{"formula": "TaRuB", "sg": "Pmma, no. 51", "xc": "r²SCAN", "density [g/cm³]": 13.41, "energy above competing phases [meV/atom]": 15, "cohesive energy [eV/atom]": 7.48, "states at Fermi level [per eV per atom]": 0.53}
{"formula": "Ca₄MnTiO₈", "sg": "P1̄, no. 2", "xc": "r²SCAN+U", "density [g/cm³]": 3.88, "energy above competing phases [meV/atom]": 6}